Simulation summary

HSE06 hybrid DFT predicts that monoclinic LaO<sub>6</sub>V<sub>3</sub> (C2/m) has a volume of 12.8 Å³/atom.
r2SCAN+rVV10 predicts that trigonal NiS<sub>5</sub>TiY (P3) has a volume of 20.1 Å³/atom.
r2SCAN meta-GGA gives hexagonal AlNi<sub>2</sub>Sc (P6<sub>3</sub>/mmc) a volume of 14.3 Å³/atom.
r2SCAN+U+rVV10 gives Bi3CuO6 (P2/m) a volume of 14.3 Å³/atom.